Computed values

| Compound | Space group | Case | Method | Average B–C distance over 3 C neighbors of the defect B atom closest to C [Å] | Average B–Si distance over 3 Si neighbors of the defect B atom closest to Si [Å] |
|---|---|---|---|---|---|
| 4H-SiC | P63mc | B on C's site next to B on Si's site, 4H polytype, charge -1, Cs symmetry | PBEsol at r²SCAN's lattice | 1.697 | 1.940 |